First-principles data

- monoclinic IrBiP [P21/c], holes: HSE06+SOC peak relaxation-time-normalized power factor at 300 K 15 ×10¹⁰ W/(m K² s), peak relaxation-time-normalized power factor at 600 K 34 ×10¹⁰ W/(m K² s), peak relaxation-time-normalized power factor at 900 K 53 ×10¹⁰ W/(m K² s)
- trigonal BaZrTeO6 [P-31c], holes: r²SCAN+SOC peak relaxation-time-normalized power factor at 300 K 11 ×10¹⁰ W/(m K² s), peak relaxation-time-normalized power factor at 600 K 11 ×10¹⁰ W/(m K² s), peak relaxation-time-normalized power factor at 900 K 11 ×10¹⁰ W/(m K² s)
- triclinic CaMgP2O7 [P-1], holes: HSE06+SOC (remark: The holes are so heavy that they may hop rather than move in bands, which the calculation assumes) peak relaxation-time-normalized power factor at 300 K 7.0 ×10¹⁰ W/(m K² s), peak relaxation-time-normalized power factor at 600 K 5.2 ×10¹⁰ W/(m K² s), peak relaxation-time-normalized power factor at 900 K 4.4 ×10¹⁰ W/(m K² s)
- trigonal SrAl2Ge2 [P-3m1], electrons: HSE06+SOC maximum PF/τ at 300 K with a Seebeck coefficient of at least 100 μV/K in magnitude 11 ×10¹⁰ W/(m K² s), maximum PF/τ at 600 K with a Seebeck coefficient of at least 100 μV/K in magnitude 40 ×10¹⁰ W/(m K² s)